DFT results

| Formula | System | Theory | Remark | Bader charge on Cl in the ground state [e] |
|---|---|---|---|---|
| clean m-ZrO2(-111) | Cl atom (bonded to Cl, and to Zr of the surface) of intact adsorbed Cl2, coverage 0.75 per nm² | r2SCAN on r2SCAN+rVV10 geometries | at best metastable, as a reacted form is lower | -0.04 |